Relaxed structures from a DFT study of Mg on Si's site at the C core of the Frank partial of vacancy type in SiC (P63mc)

They can include metastable forms and reference structures, such as a clean host or a free molecule. Learned potentials proposed many of the starting structures, and made any amorphous part.

The defect in the dipole's cell (C360MgSi359, charge -1, net moment 1 μB), relaxed in r2SCAN:
720
Lattice="15.9459 -19.0004 0.0069 16.0182 19.0004 0.1043 0 0 12.3107" pbc="T T T"
C 15.896 -14.164 0.02
Si 17.692 -13.538 0.044
Si 15.935 -10.964 0.034
C 15.941 -9.072 0.039
Si 3.535 0.328 0.019
C 3.553 2.265 0.039
C 17.709 -11.622 0.051
Si 21.258 -10.866 0.073
C 21.256 -8.983 0.069
Si 19.476 -8.424 0.06
Si 24.801 -8.04 0.073
C 19.491 -6.539 0.069
Si 15.995 -5.932 0.053
Si 21.244 -5.86 0.076
C 16.056 -4.062 0.072
C 21.264 -3.996 0.089
Si 12.6 -3.37 0.057
Si 17.813 -3.437 0.089
C 17.892 -1.564 0.12
C 12.747 -1.538 0.098
Si 11.041 -0.922 0.093
Si 16.151 -0.939 0.11
Si 21.368 -0.911 0.139
C 11.041 0.879 0.126
C 16.123 0.927 0.136
Si 14.38 1.539 0.121
C 8.954 2.828 0.104
Si 5.36 2.953 0.074
C 14.283 3.4 0.111
C 19.486 3.423 0.135
Si 10.714 3.723 0.104
Si 21.241 3.993 0.139
Si 16.023 4.053 0.117
C 5.353 4.911 0.072
C 10.674 5.586 0.095
Si 7.101 5.75 0.083
C 16.002 5.926 0.106
C 21.267 5.851 0.107
Si 12.447 6.363 0.098
Si 17.764 6.574 0.107
C 7.12 7.658 0.076
C 12.463 8.243 0.089
C 17.765 8.465 0.094
Si 10.656 8.675 0.083
Si 15.989 9.079 0.091
C 10.663 10.557 0.072
Si 9.229 0.972 0.162
Si 19.541 1.553 0.192
C 21.275 0.917 0.285
C 8.071 -3.429 1.375
C 25.253 0.463 1.36
C 16.754 -16.74 1.547
C 13.22 -14.039 1.535
C 9.726 -11.111 1.53
C 7.946 -8.415 1.513
Si 11.525 -8.169 1.539
C 11.554 -6.296 1.543
C 6.186 -5.681 1.499
Si 8.016 -5.289 1.451
Si 9.875 -3.089 1.536
C 2.633 -2.883 1.499
Si 4.482 -2.282 1.485
Si 24.233 -1.103 1.544
Si 0.752 0.332 1.516
Si 27.174 0.53 1.508
C 18.595 -14.177 1.585
Si 15.017 -13.483 1.556
Si 20.379 -13.478 1.605
C 15.037 -11.568 1.569
C 20.39 -11.558 1.607
Si 18.598 -10.978 1.593
Si 13.282 -10.828 1.553
C 18.6 -9.083 1.595
C 13.277 -8.942 1.558
C 23.926 -8.746 1.612
Si 16.833 -8.452 1.583
Si 22.122 -8.297 1.609
C 16.858 -6.566 1.592
C 22.125 -6.431 1.614
Si 18.62 -5.932 1.607
Si 13.363 -5.849 1.571
Si 23.871 -5.708 1.607
C 18.665 -4.061 1.624
C 13.446 -4.002 1.597
C 23.85 -3.889 1.602
Si 15.215 -3.427 1.616
Si 20.41 -3.401 1.633
Si 25.501 -2.977 1.602
C 29.101 -2.935 1.593
C 15.31 -1.56 1.647
C 10.055 -1.249 1.646
Si 13.582 -0.934 1.641
C 4.429 -0.321 1.584
C 30.865 -0.302 1.597
C 6.292 2.374 1.637
C 27.351 2.519 1.592
Si 2.632 2.9 1.569
Si 29.171 3.027 1.618
Si 8.013 3.298 1.643
C 11.662 3.297 1.645
Si 23.867 3.8 1.585
Si 13.397 3.976 1.647
C 8.015 5.211 1.627
C 23.923 5.643 1.599
C 13.36 5.829 1.639
C 18.634 5.933 1.649
Si 25.744 5.998 1.619
Si 9.764 6.086 1.631
Si 15.117 6.532 1.642
Si 20.409 6.512 1.643
C 9.792 7.973 1.623
Si 7.979 8.377 1.613
C 15.119 8.419 1.631
C 20.414 8.392 1.629
Si 23.987 8.71 1.62
Si 13.326 8.935 1.626
Si 18.655 9.085 1.63
C 13.318 10.836 1.614
C 18.645 10.984 1.62
Si 11.512 11.294 1.609
Si 22.207 11.413 1.615
Si 16.863 11.64 1.616
C 11.496 13.209 1.6
C 16.847 13.562 1.607
Si 13.218 14.086 1.598
Si 18.653 14.189 1.605
Si 14.96 16.756 1.596
C 20.505 -1.542 1.669
Si 18.747 -0.935 1.664
C 8.839 -0.224 1.69
C 13.564 0.913 1.662
C 18.699 0.929 1.716
Si 11.814 1.478 1.665
Si 16.962 1.561 1.677
C 16.89 3.437 1.658
C 22.082 3.36 1.683
Si 18.635 4.058 1.669
C 7.504 -0.77 1.889
Si 22.163 1.517 1.865
Si 6.128 0.446 2.057
Si 7.256 -2.581 2.786
Si 24.47 1.276 2.844
Si 8.856 -7.875 3.047
C 8.864 -5.992 3.02
Si 5.342 -4.933 3.035
C 5.385 -2.964 3.01
C 14.02 -16.689 3.054
Si 15.849 -16.088 3.081
C 15.896 -14.163 3.097
Si 17.693 -13.538 3.12
Si 12.371 -13.3 3.073
C 17.71 -11.621 3.127
C 12.38 -11.391 3.088
Si 15.936 -10.964 3.112
Si 21.257 -10.866 3.148
Si 10.633 -10.581 3.071
C 15.942 -9.072 3.117
C 21.255 -8.982 3.145
C 10.61 -8.699 3.073
Si 14.186 -8.373 3.102
Si 19.475 -8.424 3.138
C 14.22 -6.5 3.11
C 19.49 -6.539 3.146
C 24.803 -6.17 3.146
Si 15.999 -5.932 3.131
Si 10.689 -5.605 3.075
Si 26.524 -5.271 3.145
C 10.76 -3.745 3.092
Si 12.59 -3.364 3.13
Si 22.999 -3.314 3.139
C 26.492 -3.343 3.14
Si 28.152 -2.336 3.124
C 23.162 -1.418 3.113
C 1.657 -0.312 3.064
C 28.044 -0.271 3.073
Si 3.47 0.32 3.106
Si 29.939 0.357 3.126
C 3.546 2.269 3.117
C 24.685 3.092 3.106
Si 26.531 3.323 3.137
C 5.346 4.936 3.147
Si 23.065 6.326 3.149
C 10.663 10.558 3.149
C 14.148 13.492 3.139
C 19.545 13.524 3.147
Si 15.933 14.192 3.142
C 15.895 16.12 3.136
Si 17.723 16.757 3.143
Si 24.8 -8.04 3.15
Si 21.243 -5.86 3.154
C 16.064 -4.064 3.151
C 21.264 -3.995 3.167
Si 17.818 -3.437 3.167
C 17.898 -1.565 3.197
C 12.745 -1.535 3.181
Si 11.039 -0.913 3.185
Si 16.16 -0.939 3.187
Si 21.367 -0.911 3.217
C 11.028 0.884 3.213
C 16.138 0.927 3.209
Si 14.403 1.542 3.191
C 8.954 2.822 3.186
Si 5.346 3.009 3.163
C 14.29 3.403 3.185
C 19.484 3.422 3.213
Si 10.717 3.722 3.182
Si 21.24 3.992 3.216
Si 16.027 4.055 3.194
C 26.591 5.242 3.158
C 10.673 5.587 3.172
Si 7.101 5.76 3.159
C 21.266 5.85 3.185
C 16.004 5.928 3.183
Si 12.448 6.364 3.175
Si 17.766 6.575 3.184
C 7.12 7.664 3.152
C 12.463 8.244 3.167
C 23.069 8.194 3.158
C 17.766 8.467 3.171
Si 10.656 8.676 3.16
Si 21.32 8.96 3.166
Si 15.99 9.08 3.168
C 21.308 10.848 3.159
C 15.975 10.983 3.156
Si 14.176 11.551 3.151
Si 19.547 11.6 3.157
Si 9.199 0.95 3.276
Si 19.537 1.553 3.27
C 21.273 0.917 3.362
C 8.038 -3.337 4.414
C 25.253 0.463 4.438
Si 8.002 -5.242 4.529
Si 6.137 0.435 4.516
C 16.75 -16.739 4.624
C 13.221 -14.038 4.612
Si 15.017 -13.483 4.634
C 15.037 -11.567 4.646
C 9.725 -11.108 4.607
Si 13.281 -10.827 4.63
C 13.275 -8.94 4.635
C 7.946 -8.402 4.586
Si 11.523 -8.163 4.616
C 11.55 -6.289 4.616
Si 13.362 -5.847 4.646
C 6.184 -5.666 4.579
Si 9.863 -3.05 4.62
C 2.63 -2.886 4.572
Si 4.47 -2.282 4.581
Si 24.233 -1.103 4.622
Si 0.746 0.334 4.601
Si 27.174 0.531 4.586
Si 2.625 2.905 4.649
C 18.593 -14.172 4.662
Si 20.374 -13.465 4.688
C 20.388 -11.551 4.685
Si 18.596 -10.975 4.67
C 18.6 -9.081 4.673
C 23.926 -8.744 4.689
Si 16.832 -8.451 4.661
Si 22.121 -8.296 4.687
C 16.859 -6.565 4.671
C 22.124 -6.43 4.691
Si 18.62 -5.932 4.686
Si 23.871 -5.708 4.685
C 18.665 -4.061 4.704
C 13.446 -4.001 4.664
C 23.849 -3.889 4.68
Si 15.217 -3.427 4.689
Si 20.41 -3.401 4.712
Si 25.501 -2.977 4.68
C 29.101 -2.935 4.667
C 15.32 -1.561 4.721
C 20.505 -1.541 4.748
C 10.039 -1.213 4.741
Si 13.597 -0.931 4.715
Si 18.747 -0.936 4.744
C 4.379 -0.326 4.653
C 30.862 -0.302 4.675
C 13.598 0.915 4.723
Si 11.864 1.491 4.722
C 6.278 2.415 4.723
C 27.351 2.519 4.67
Si 29.171 3.028 4.696
Si 8.011 3.318 4.717
C 11.674 3.308 4.718
C 16.889 3.437 4.737
Si 23.867 3.8 4.663
Si 13.406 3.982 4.723
Si 18.635 4.058 4.747
C 8.013 5.224 4.702
C 23.923 5.642 4.678
C 13.365 5.834 4.716
C 18.634 5.933 4.727
Si 25.744 5.999 4.697
Si 9.766 6.092 4.708
Si 15.12 6.534 4.719
Si 20.409 6.513 4.722
C 9.792 7.976 4.7
Si 7.978 8.379 4.691
C 15.12 8.42 4.708
C 20.414 8.394 4.708
Si 23.988 8.718 4.696
Si 13.327 8.937 4.703
Si 18.655 9.086 4.708
C 13.319 10.837 4.691
C 18.645 10.985 4.697
Si 11.512 11.295 4.686
Si 22.209 11.423 4.696
Si 16.863 11.64 4.694
C 11.496 13.21 4.677
C 16.846 13.562 4.683
Si 13.218 14.086 4.675
Si 18.65 14.188 4.686
Si 14.961 16.756 4.671
C 18.698 0.928 4.796
Si 16.961 1.561 4.758
C 22.082 3.36 4.761
C 8.845 -0.124 4.89
Si 22.163 1.517 4.942
C 7.469 -0.585 5.585
Si 7.24 -2.583 5.95
Si 24.47 1.275 5.921
C 14.019 -16.689 6.131
Si 10.633 -10.577 6.149
C 10.608 -8.694 6.149
Si 8.855 -7.859 6.12
C 8.86 -5.977 6.088
Si 10.685 -5.591 6.146
Si 5.333 -4.925 6.125
C 10.779 -3.734 6.15
C 5.366 -2.971 6.099
C 1.665 -0.307 6.141
Si 15.847 -16.088 6.16
C 15.896 -14.163 6.175
Si 17.691 -13.535 6.198
Si 12.371 -13.299 6.151
C 17.709 -11.619 6.205
C 12.379 -11.39 6.165
Si 15.935 -10.963 6.19
Si 21.256 -10.862 6.226
C 15.941 -9.071 6.195
C 21.255 -8.98 6.223
Si 14.184 -8.371 6.179
Si 19.475 -8.422 6.216
Si 24.8 -8.04 6.228
C 14.217 -6.498 6.187
C 19.49 -6.538 6.225
C 24.803 -6.169 6.224
Si 15.996 -5.931 6.209
Si 21.244 -5.86 6.232
Si 26.524 -5.271 6.222
C 16.058 -4.062 6.229
C 21.264 -3.995 6.245
Si 12.597 -3.36 6.198
Si 17.815 -3.437 6.246
Si 22.999 -3.314 6.217
C 26.493 -3.343 6.217
Si 28.153 -2.336 6.201
C 23.163 -1.418 6.191
C 28.042 -0.272 6.151
Si 3.5 0.333 6.183
Si 29.935 0.356 6.204
C 3.541 2.276 6.191
Si 5.337 3.005 6.235
C 24.685 3.092 6.183
Si 26.531 3.323 6.214
C 5.341 4.943 6.223
C 26.591 5.242 6.235
C 10.682 5.6 6.25
Si 7.096 5.764 6.237
Si 23.066 6.33 6.226
C 7.119 7.668 6.231
C 12.465 8.248 6.244
C 23.07 8.199 6.233
C 17.765 8.466 6.248
Si 10.657 8.677 6.238
Si 21.32 8.966 6.243
Si 15.99 9.08 6.245
C 10.663 10.559 6.226
C 21.308 10.855 6.236
C 15.974 10.983 6.234
Si 14.176 11.551 6.228
Si 19.545 11.601 6.236
C 14.146 13.492 6.216
C 19.538 13.523 6.226
Si 15.931 14.192 6.22
C 15.888 16.121 6.208
Si 17.714 16.762 6.22
C 17.896 -1.564 6.277
C 12.767 -1.533 6.252
Si 11.069 -0.897 6.251
Si 16.157 -0.939 6.268
Si 21.367 -0.911 6.295
C 11.148 0.904 6.271
C 16.132 0.927 6.293
Si 9.372 1.079 6.279
Si 14.394 1.541 6.279
Si 19.538 1.553 6.349
C 8.981 2.879 6.257
C 14.286 3.402 6.267
C 19.485 3.423 6.291
Si 10.736 3.745 6.26
Si 21.24 3.993 6.294
Si 16.026 4.054 6.273
C 16.004 5.928 6.261
C 21.267 5.851 6.262
Si 12.453 6.37 6.253
Si 17.765 6.574 6.262
C 21.273 0.917 6.441
C 7.502 -0.274 7.11
C 8.089 -3.362 7.422
C 25.253 0.463 7.516
Si 7.995 -5.199 7.609
C 2.604 -2.88 7.639
C 16.749 -16.739 7.702
C 18.593 -14.171 7.741
C 13.221 -14.038 7.69
Si 15.017 -13.483 7.712
C 15.037 -11.567 7.724
C 9.725 -11.106 7.684
Si 18.596 -10.974 7.749
Si 13.281 -10.826 7.708
C 13.273 -8.939 7.712
Si 16.831 -8.45 7.739
C 7.947 -8.395 7.66
Si 11.52 -8.16 7.691
C 16.857 -6.565 7.748
C 11.545 -6.285 7.689
Si 13.357 -5.845 7.723
C 6.178 -5.656 7.661
C 13.436 -3.998 7.745
Si 9.842 -3.047 7.665
C 29.102 -2.936 7.745
Si 4.46 -2.29 7.68
Si 24.233 -1.103 7.7
C 4.401 -0.302 7.715
C 8.857 -0.056 7.738
Si 0.742 0.332 7.672
Si 27.174 0.53 7.664
C 27.351 2.519 7.748
Si 2.624 2.906 7.724
Si 23.867 3.801 7.74
Si 14.961 16.755 7.748
Si 20.373 -13.462 7.764
C 20.387 -11.548 7.764
C 18.599 -9.08 7.751
C 23.926 -8.743 7.768
Si 22.121 -8.296 7.765
C 22.124 -6.43 7.77
Si 18.62 -5.932 7.764
Si 23.871 -5.708 7.763
C 18.664 -4.061 7.782
C 23.85 -3.889 7.758
Si 15.21 -3.426 7.769
Si 20.41 -3.401 7.79
Si 25.502 -2.977 7.757
C 15.314 -1.561 7.804
C 20.505 -1.541 7.826
C 10.031 -1.2 7.767
Si 13.589 -0.931 7.8
Si 18.747 -0.936 7.823
C 30.859 -0.304 7.752
C 13.587 0.915 7.828
Si 11.847 1.487 7.833
Si 16.961 1.561 7.838
C 6.255 2.458 7.783
Si 29.171 3.028 7.774
Si 8.008 3.324 7.794
C 11.67 3.306 7.806
C 16.889 3.437 7.816
C 22.082 3.361 7.838
Si 13.403 3.98 7.806
Si 18.635 4.058 7.825
C 8.012 5.229 7.781
C 23.923 5.643 7.754
C 13.364 5.833 7.795
C 18.634 5.933 7.804
Si 25.744 6.001 7.774
Si 9.766 6.093 7.787
Si 15.12 6.534 7.798
Si 20.409 6.513 7.798
C 9.792 7.977 7.778
Si 7.978 8.38 7.77
C 15.12 8.42 7.786
C 20.413 8.393 7.783
Si 23.988 8.724 7.772
Si 13.327 8.937 7.782
Si 18.654 9.085 7.784
C 13.319 10.837 7.769
C 18.643 10.981 7.773
Si 11.512 11.295 7.764
Si 22.209 11.437 7.776
Si 16.862 11.64 7.771
C 11.496 13.21 7.755
C 16.841 13.561 7.761
Si 13.218 14.085 7.753
Si 18.646 14.192 7.768
C 18.698 0.929 7.875
Si 22.163 1.517 8.02
Si 6.114 0.514 8.058
Si 24.47 1.276 8.999
C 14.02 -16.69 9.21
Si 15.849 -16.089 9.239
Si 12.371 -13.299 9.228
C 12.379 -11.39 9.242
Si 10.633 -10.577 9.225
C 10.608 -8.695 9.225
Si 8.854 -7.86 9.196
C 8.858 -5.981 9.166
Si 10.677 -5.593 9.22
Si 5.324 -4.888 9.201
C 10.751 -3.735 9.228
C 5.212 -2.997 9.194
Mg 7.266 -2.415 9.177
C 1.651 -0.313 9.216
C 28.044 -0.272 9.23
Si 3.463 0.323 9.249
C 15.897 -14.164 9.253
Si 17.693 -13.537 9.277
C 17.71 -11.62 9.284
Si 15.936 -10.963 9.268
Si 21.256 -10.865 9.307
C 15.941 -9.071 9.272
C 21.255 -8.981 9.302
Si 14.183 -8.372 9.256
Si 19.475 -8.423 9.294
Si 24.8 -8.04 9.306
C 14.216 -6.498 9.263
C 19.49 -6.538 9.302
C 24.803 -6.17 9.302
Si 15.995 -5.932 9.286
Si 21.243 -5.86 9.31
Si 26.524 -5.271 9.301
C 16.057 -4.063 9.306
C 21.264 -3.995 9.323
Si 12.575 -3.361 9.278
Si 17.814 -3.437 9.323
Si 22.999 -3.314 9.295
C 26.494 -3.343 9.295
Si 28.154 -2.336 9.28
C 12.73 -1.53 9.326
C 23.163 -1.418 9.269
Si 11.016 -0.914 9.328
Si 16.157 -0.939 9.346
Si 29.939 0.356 9.283
C 3.539 2.277 9.269
C 8.95 2.834 9.331
Si 5.332 3.035 9.316
C 24.686 3.092 9.261
Si 26.532 3.323 9.292
C 14.288 3.402 9.347
Si 10.712 3.723 9.338
C 5.34 4.954 9.308
C 26.591 5.242 9.312
C 10.673 5.588 9.328
Si 7.1 5.764 9.319
C 16.003 5.928 9.339
C 21.267 5.851 9.339
Si 23.066 6.33 9.302
Si 12.447 6.364 9.331
Si 17.765 6.575 9.34
C 7.12 7.666 9.31
C 12.463 8.244 9.322
C 23.07 8.198 9.308
C 17.765 8.466 9.326
Si 10.656 8.676 9.317
Si 21.32 8.964 9.318
Si 15.99 9.079 9.323
C 10.663 10.558 9.305
C 21.305 10.849 9.31
C 15.974 10.981 9.312
Si 14.176 11.55 9.307
Si 19.542 11.601 9.312
C 14.145 13.491 9.295
C 19.529 13.507 9.305
Si 15.929 14.189 9.299
C 15.886 16.118 9.291
Si 17.713 16.753 9.301
C 17.896 -1.564 9.355
Si 21.367 -0.911 9.373
C 11.01 0.884 9.356
C 16.134 0.927 9.374
Si 9.178 0.96 9.352
Si 14.397 1.541 9.362
Si 19.538 1.553 9.427
C 19.485 3.423 9.369
Si 21.24 3.993 9.372
Si 16.026 4.054 9.352
C 21.273 0.917 9.518
Si 6.144 0.383 10.532
C 25.253 0.463 10.593
C 7.949 -8.404 10.739
C 6.18 -5.68 10.732
Si 8.019 -5.289 10.725
C 2.59 -2.889 10.75
Si 4.436 -2.303 10.714
Si 27.175 0.53 10.741
C 16.753 -16.741 10.782
C 18.595 -14.175 10.822
C 13.221 -14.039 10.767
Si 15.017 -13.483 10.789
C 15.037 -11.568 10.802
C 20.388 -11.554 10.847
C 9.726 -11.109 10.761
Si 18.597 -10.976 10.828
Si 13.282 -10.827 10.785
C 18.599 -9.082 10.828
C 13.274 -8.94 10.79
C 23.926 -8.745 10.846
Si 16.832 -8.451 10.816
Si 22.122 -8.297 10.843
Si 11.521 -8.164 10.767
C 16.857 -6.565 10.825
C 22.125 -6.431 10.847
C 11.547 -6.29 10.766
Si 18.619 -5.932 10.841
Si 13.357 -5.846 10.799
Si 23.871 -5.709 10.841
C 13.435 -3.999 10.819
C 23.85 -3.889 10.836
C 8.137 -3.506 10.786
Si 15.207 -3.426 10.844
Si 9.867 -3.105 10.799
Si 25.502 -2.977 10.835
C 29.102 -2.936 10.825
Si 24.234 -1.103 10.777
C 4.384 -0.33 10.778
C 30.866 -0.304 10.834
Si 0.754 0.331 10.759
C 6.278 2.386 10.842
C 27.351 2.519 10.825
Si 2.629 2.901 10.807
Si 23.867 3.8 10.818
C 23.923 5.643 10.831
Si 7.979 8.377 10.849
Si 23.988 8.718 10.847
C 13.318 10.836 10.847
Si 11.512 11.294 10.842
Si 22.204 11.423 10.847
Si 16.861 11.638 10.85
C 11.496 13.209 10.834
C 16.838 13.557 10.841
Si 13.218 14.085 10.831
Si 18.642 14.186 10.839
Si 14.962 16.755 10.83
Si 20.376 -13.47 10.853
C 18.663 -4.061 10.859
Si 20.409 -3.401 10.867
C 15.306 -1.56 10.876
C 20.504 -1.541 10.904
C 10.03 -1.254 10.88
Si 13.577 -0.934 10.869
Si 18.746 -0.935 10.9
C 13.56 0.913 10.889
Si 11.809 1.477 10.889
Si 16.961 1.561 10.917
Si 29.171 3.027 10.852
Si 8.003 3.298 10.865
C 11.66 3.298 10.878
C 16.89 3.437 10.894
C 22.082 3.361 10.916
Si 13.396 3.976 10.881
Si 18.635 4.058 10.903
C 8.014 5.213 10.859
C 13.36 5.829 10.872
C 18.634 5.933 10.882
Si 25.744 5.999 10.851
Si 9.763 6.087 10.864
Si 15.117 6.532 10.875
Si 20.409 6.513 10.876
C 9.792 7.973 10.856
C 15.119 8.418 10.864
C 20.414 8.392 10.86
Si 13.326 8.935 10.859
Si 18.655 9.084 10.863
C 18.643 10.98 10.854
C 8.79 -0.236 10.957
C 18.698 0.929 10.953
Si 22.164 1.517 11.097
C 7.436 -0.792 11.192
Si 7.255 -2.548 12.072
Si 24.47 1.276 12.076
C 5.373 -2.975 12.247
C 14.02 -16.689 12.287
Si 15.849 -16.089 12.316
Si 12.371 -13.302 12.306
C 12.382 -11.394 12.32
Si 10.637 -10.585 12.303
C 10.617 -8.708 12.306
Si 14.184 -8.372 12.334
Si 8.863 -7.896 12.285
C 14.216 -6.498 12.341
C 8.88 -6.041 12.266
Si 10.692 -5.616 12.309
Si 5.342 -4.93 12.263
C 10.794 -3.763 12.335
C 23.163 -1.419 12.346
C 1.686 -0.31 12.302
C 28.044 -0.272 12.307
C 24.685 3.092 12.338
C 24.803 -6.17 12.379
Si 26.524 -5.271 12.378
Si 22.999 -3.314 12.372
C 26.493 -3.343 12.373
Si 28.154 -2.336 12.358
Si 29.938 0.356 12.36
Si 26.531 3.323 12.369
C 26.591 5.242 12.39
Si 23.066 6.328 12.38
C 23.071 8.196 12.387
Si 21.32 8.96 12.396
C 21.306 10.844 12.389
C 15.974 10.981 12.391
Si 14.176 11.55 12.384
Si 19.546 11.6 12.389
C 14.146 13.492 12.374
C 19.541 13.52 12.38
Si 15.93 14.192 12.377
C 15.886 16.121 12.376
Si 17.712 16.759 12.383
